- monoclinic C<sub>10</sub>H<sub>2</sub>I<sub>2</sub>O<sub>2</sub>S<sub>2</sub> in P2<sub>1</sub>/c, at 1.5 GPa: r2SCAN+D3(BJ) longest distance from O to its first shell of neighbours 1.227 Å, change in volume -9.276 %
- monoclinic ZrBaGeO<sub>5</sub> in C2/c: r2SCAN lattice constant a 7.158 Å, lattice constant b 9.602 Å, lattice constant c 7.642 Å, density 5.255 g/cm³, mean distance to the nearest neighbour 1.930 Å, β of the conventional cell 113.5 °
- monoclinic ordered Si<sub>0.5</sub>Ge<sub>0.25</sub>Sn<sub>0.25</sub> in P2/m, (010) in-plane biaxial strain of +1.5%, no out-of-plane cell relaxation: PET-OMat-S (machine-learned potential) energy relative to the unstrained cell 5.003 meV/atom, mean in-plane stress, positive in tension 2.069 GPa
- hexagonal Fe<sub>2</sub>BaSi in P6<sub>3</sub>/mmc: PBEsol spin polarisation near the Fermi level 44.50 %, shear modulus (Hill average) 33.82 GPa, Young's modulus (Hill average) 90.06 GPa, elastic constant C11 221.5 GPa, elastic constant C12 105.5 GPa, elastic constant C13 19.79 GPa
- tetragonal CoFe<sub>2</sub>YC in P4/mmm: rVV10 (remark: doubtful: the result may owe much to the strain of another method's geometry) largest spin moment on one atom 1.101 μB
- rhombohedral Mg<sub>7</sub>S<sub>2</sub>Se<sub>2</sub>Te<sub>3</sub> in R3m: PET-OMat-S+D3(BJ) (machine-learned potential) lowest optical phonon at the zone centre (negative if imaginary) 19.74 cm⁻¹
- Ni2Ti3O8 in C2/m: PBEsol formation energy -2.32 eV per atom
- tetragonal TaU<sub>2</sub> in I4/mmm: r2SCAN density of states within about 0.2 eV of the Fermi level 2.096 states/eV per atom, mean Fermi velocity 2.285 10⁵ m/s
- trigonal ordered Sn<sub>0.25</sub>Si<sub>0.75</sub>C<sub>2</sub> in P3m1: r2SCAN (remark: doubtful: it includes the strain energy of another functional's geometry) formation energy 0.57 eV per atom
- hexagonal AlIrY in P-62m: r2SCAN density of states within about 0.2 eV of the Fermi level 0.677 states/eV per atom
- rhombohedral Ge<sub>3</sub>Si<sub>4</sub>C<sub>3</sub> in R3m: PET-OMAD-S (machine-learned potential) volume 14.8 Å³ per atom
- rhombohedral LuSiO in R-3m: HSE06 lattice constant a 3.723 Å, lattice constant c 24.52 Å, density 7.415 g/cm³, mean distance to the nearest neighbour 2.264 Å, shortest distance from O to its first shell of neighbours 2.214 Å, longest distance from O to its first shell of neighbours 2.261 Å
- α-molybdenum diboride in P6/mmm: rSCAN (remark: doubtful: it includes the strain energy of another functional's geometry) formation energy -0.30 eV per atom [experiment: formation enthalpy = -96.2 kJ/mol (hexagonal, 298 K)]
- hexagonal ZnCsP in P-6m2, uniaxial strain ε = -1.6% along [1-100]: r2SCAN0+SOC calculated band gap 2.25 eV
- SnGe2SiSe8 in P-4, +1% biaxial strain in the (100) plane: r2SCAN energy relative to the unstrained cell 0.818 meV/atom, mean in-plane stress, positive in tension 0.483 GPa
- Nb4GaS8 in F-43m, at 8 GPa: PBEsol+DMFT largest lasting moment of a d shell in the paramagnet 0.147 μB, largest instantaneous moment of a d shell 1.674 μB, mass enhancement of the quasiparticles 1.129
- trigonal Ti<sub>2</sub>TaPb<sub>3</sub>O<sub>9</sub> in P-3m1: MVS density of states within about 0.4 eV of the Fermi level 0.241 states/eV per atom
- triclinic CrCuCl<sub>3</sub>Br in P1: HSE06 (remark: not the ground state) net magnetic moment 0.00 μB per atom
- In4NAsSb2 in P3m1: PET-OMat-S (machine-learned potential) volume 29.4 Å³ per atom
- cubic CoTa<sub>7</sub> in Im-3m: HSE06 volume 17.0 Å³ per atom
- LiNbCoAl in F-43m: PBEsol (remark: doubtful) static dielectric constant 46.1
- hexagonal ordered Zr<sub>3</sub>Ga<sub>0.5</sub>Al<sub>0.5</sub> in P-6m2: MACE-MPA-0 (machine-learned potential) shear modulus (Hill average) 32.84 GPa, Young's modulus (Hill average) 89.44 GPa, elastic constant C11 147.6 GPa, elastic constant C12 115.6 GPa, elastic constant C13 66.74 GPa, elastic constant C33 178.8 GPa
- orthorhombic Ti<sub>5</sub>CuNi<sub>2</sub> in Imm2: HSE03 calculated band gap 0.00 eV
- CaCu2O3 in Cmmm: RPA@r2SCAN (remark: doubtful: it includes the strain energy of another functional's geometry) formation energy -1.49 eV per atom
- tetragonal Cu<sub>5</sub>PdP in P4/mmm: r2SCAN volume 12.9 Å³ per atom
- tetragonal Ni<sub>2</sub>VSi<sub>2</sub> in I4/mmm: WC net magnetic moment 0.21 μB per atom
- tetragonal PtIrLaSi<sub>2</sub> in P4/nmm: SevenNet-l3i5 (machine-learned potential) bulk modulus 148 GPa
- rhombohedral Ni<sub>3</sub>Mn<sub>2</sub> in R-3m, (10-10) plane strained biaxially by -2.4%: PBEsol (remark: doubtful) density of states within about 0.2 eV of the Fermi level 1.571 states/eV per atom, largest spin moment on one atom 0.437 μB
- trigonal TeSbCl in P3m1: rev-vdW-DF2 elastic constant C33 28.88 GPa, elastic constant C44 12.98 GPa, Poisson's ratio (Hill average) 0.259
- trigonal FeNaO<sub>6</sub>I in P312, at 5 GPa: rMGGAC largest spin moment on one atom 1.790 μB, median energy of the optical transitions 5.258 eV
- rhombohedral CdPb<sub>3</sub>S<sub>2</sub>Se<sub>2</sub> in R3m, (11-20) plane strained biaxially by -0.75%: vdW-DF-cx hole mass (harmonic mean over directions) 0.250 m_e, energy relative to the unstrained cell 0.847 meV/atom, mean in-plane stress, positive in tension -0.702 GPa
- tetragonal Al<sub>5</sub>RhZr in P4/mmm: PET-OMAD-S (machine-learned potential) elastic constant C44 68.92 GPa, Poisson's ratio (Hill average) 0.247, longitudinal speed of sound in a polycrystal 6.511 km/s, transverse speed of sound in a polycrystal 3.776 km/s, elastic Debye temperature 488.6 K